Calculated properties

With DFT (r2SCAN), we obtain for Hf2ZrNi3PdAs4 (Pm) a volume of 16.4 Å³/atom.
With DFT (r2SCAN), we obtain for Y2MgZn (P4/mmm) a volume of 24.9 Å³/atom.
With r²SCAN+U, we obtain for potassium copper osmium oxide (K2Cu2OsO6) (R-3m) a volume of 14.0 Å³/atom.
Calculations on C15H13ClN2O2 (Cc) with r²SCAN+rVV10 yield a volume of 9.8 Å³/atom.
Calculations on La4Ce3AcN8 (R-3m) with DFT (r2SCAN) yield a volume of 18.0 Å³/atom.
Calculations on Rb2KPuF6 (C2/m) with DFT (r2SCAN) yield a volume of 20.9 Å³/atom.
With DFT (r2SCAN), we obtain for bismuth vanadium oxide (Bi4V2O11) (P2/c) a volume of 14.4 Å³/atom.
With r²SCAN+rVV10, we obtain for potassium hafnium tin telluride (K2HfSnTe4) (P2/m) a volume of 33.7 Å³/atom.
With DFT (r2SCAN), we obtain for yttrium iron silicide (Y3Fe2Si3) (Cmcm) a volume of 18.9 Å³/atom.
Calculations on lithium mercury indium fluoride (LiHgInF6) (P4_2nm) with DFT (r2SCAN) yield a volume of 13.7 Å³/atom.
With r²SCAN+rVV10, we obtain for Ge3 La8 Sb3 (C2) a volume of 30.8 Å³/atom.
With DFT (r2SCAN), we obtain for Ag4Zn2Al3 (C2/m) a volume of 16.2 Å³/atom.